At the ωB97M-V//PBE0-D3(BJ) level, the gas-phase reaction TaHF4 → TaF3 + HF (remark: not checked against measurements; the saddle lies below the separated products) shows a one-step activation enthalpy at 298 K of 265.1 kJ mol⁻¹, a one-step free-energy barrier, ΔG‡, at T = 298 K and p = 1 bar of 263 kJ mol⁻¹, a one-step free-energy barrier, ΔG‡, at T = 500 K and p = 1 bar of 261 kJ mol⁻¹ and a one-step free-energy barrier, ΔG‡, at T = 700 K and p = 1 bar of 260 kJ mol⁻¹. According to PBE0-D3(BJ), the gas-phase reaction V(OiPr)4 + H2O → V(OH)(OiPr)3 + iPrOH (remark: not checked against measurements; the saddle lies below the separated products; the barrier from the reactants' complex may be much higher) has a single-step enthalpy barrier at 298 K from separated reactants of 16.1 kJ mol⁻¹ and an entropy change from separated reactants to the transition state of one step (298 K, 1 bar) of -166 J/(mol K). At the PBE0-D3(BJ)//ωB97X-D3(BJ) level, the gas-phase oxidative addition WCp2 + HCl → WHCp2Cl (remark: the same calculation in ωB97M-V missed its lab check on activation energies; strong spin-orbit coupling is left out) shows a ΔH‡(298 K) relative to separated reactants on the singlet surface of 18.8 kJ mol⁻¹. At the PW6B95-D3(BJ)//ωB97X-D3(BJ) (ωB97X-V for some structures) level, MoCl5 + SiH2Cl2 → Mo(SiHCl2)Cl4 + HCl (silylation, gas phase) (remark: not checked against measurements) shows a ΔH‡(298 K) relative to separated reactants on the doublet surface of 82.6 kJ mol⁻¹. According to RPBE//PBE0-D3(BJ), the gas-phase reaction HCOOH → CO2 + H2 (remark: the same calculation in ωB97M-V missed its lab check on main-group barriers) has a ΔH‡(298 K), single step of 245.1 kJ mol⁻¹. According to r2SCAN-D4//ωB97X-D3(BJ), the gas-phase oxidative addition Rh(C2H4)Cp + CH3CH2I → Rh(C2H4)(C2H5)CpI (remark: the same calculation in ωB97M-V missed its lab check on activation energies; backside and radical paths weren't searched) has a ΔH‡(298 K) relative to separated reactants on the singlet surface of -16.2 kJ mol⁻¹. According to CCSD(T)//PBE0-D3(BJ), the gas-phase reaction SiMeCl3 + HF → SiFCl3 + CH4 (remark: not checked against measurements; the barrier from the reactants' complex may be much higher) has a single-step enthalpy barrier at 298 K from separated reactants of 179.9 kJ mol⁻¹. At the r2SCAN-D4//ωB97X-D3(BJ) level, the gas-phase ligand exchange IrCl3 + Zn(C2H5)2 → Ir(C2H5)Cl2 + Zn(C2H5)Cl (remark: not checked against measurements; strong spin-orbit coupling is left out) shows a Δ‡H at 298 K (triplet PES, referenced to separated reactants) of -63.0 kJ mol⁻¹. At the CCSD(T)//PBE0-D3(BJ) level, the gas-phase reaction PH2(SMe) → PH + MeSH (remark: not checked against measurements; the products need a change of spin) shows a one-step activation enthalpy at 298 K of 222.3 kJ mol⁻¹. At the r2SCAN-D4//ωB97X-D3(BJ) level, the reaction of MoF6 with HCl to form MoClF5 and HF in the gas phase (remark: the same calculation in ωB97M-V missed its lab check on activation energies; part of the path wasn't followed, so the barrier may be higher) shows a ΔH‡(298 K) relative to separated reactants on the singlet surface of 75.3 kJ mol⁻¹. At the CCSD(T)//PBE0-D3(BJ) level, the gas-phase reaction Ni(Me-amd)2 + H2O → Ni(OH)(Me-amd) + HMe-amd (Me-amd: N,N'-dimethylacetamidinato) (remark: not checked against measurements; the saddle lies below the separated products; the products need a change of spin; the barrier from the reactants' complex may be much higher) shows a single-step enthalpy barrier at 298 K from separated reactants of 42.3 kJ mol⁻¹. At the PBE0-D3(BJ)//ωB97X-D3(BJ) level, the gas-phase ligand exchange SiH(N(CH3)2)3 + AlH3 → SiH2(N(CH3)2)2 + AlH2(N(CH3)2) (remark: not checked against measurements; the saddle lies below the separated products) shows a ΔH‡(298 K) relative to separated reactants on the singlet surface of -69.2 kJ mol⁻¹. According to PBE0-D3(BJ), the gas-phase reaction Ti(OMe)4 + SiH4 → TiH(OMe)3 + SiH3(OMe) (remark: not checked against measurements; the saddle lies below the separated products; a lower saddle may have been missed) has a single-step enthalpy barrier at 298 K from separated reactants of 44.0 kJ mol⁻¹ and an entropy change from separated reactants to the transition state of one step (298 K, 1 bar) of -166 J/(mol K). According to ωB97M-V//PBE0-D3(BJ), the gas-phase reaction SbH2(nPr) → SbH + C3H8 (remark: not checked against measurements; the products need a change of spin) has a one-step activation enthalpy at 298 K of 180.3 kJ mol⁻¹, a one-step free-energy barrier, ΔG‡, at T = 298 K and p = 1 bar of 178 kJ mol⁻¹, a one-step free-energy barrier, ΔG‡, at T = 500 K and p = 1 bar of 178 kJ mol⁻¹ and a one-step free-energy barrier, ΔG‡, at T = 700 K and p = 1 bar of 177 kJ mol⁻¹. According to r2SCAN-D4//PBE0-D3(BJ), the gas-phase reaction GaI3 + H2S → GaI2(SH) + HI (remark: not checked against measurements; the saddle lies below the separated products; the barrier from the reactants' complex may be much higher) has a single-step enthalpy barrier at 298 K from separated reactants of 19.8 kJ mol⁻¹. At the PBE0-D3(BJ) level, the gas-phase reaction SiH3(NEt2) → SiH4 + EtN=CHMe (remark: not checked against measurements) shows a one-step activation enthalpy at 298 K of 284.5 kJ mol⁻¹ and a single-step entropy of the transition state relative to the reactants at 298 K and 1 bar of -7 J/(mol K).